First-principles data

Compound; Space group; Case; Theory; Remark; Result
orthorhombic Au3Ca3In(001) surface; Pnma, orthorhombic; terminated by half a layer of Ca, with Au beneath; r2SCAN meta-GGA; -; surface relaxation Δz of the outer Ca atoms (relative to the slab center, outward positive) 0.04 Å
tetragonal ordered LaIn0.5Ga0.5(001) surface; P4/mmm, tetragonal; In-terminated, with La beneath and, on the other side, La-terminated, with Ga beneath; r2SCAN meta-GGA; -; "average surface formation energy 1.08 J m⁻²; average tensile surface stress (τ11 + τ22)/2 1.0 N/m"
triclinic B6Ba3O16Si2; P-1, triclinic; aluminum incorporated on the silicon sublattice; r²SCAN with HSE06 band edges; further charges may be stable; "ZPL energy for electron capture by the 0 charge state 5.79 eV; reorganization energy for electron capture by the q = 0 defect 1.41 eV; average vibrational quantum for electron capture by a centre of charge 0 93 meV; HR factor S, lower limit (e⁻ capture, charge state 0) 15.1; classical barrier height Eb for radiationless electron capture at defect charge 0 3.40 eV; luminescence peak if a centre of charge 0 captures an electron radiatively 4.38 eV"
GdCuO2; R-3m; (01-15) surface, ending in half a plane of GdO2 over Cu, from the bulk band edges; HSE06 hybrid DFT; -; ionization potential (IP) 5.91 eV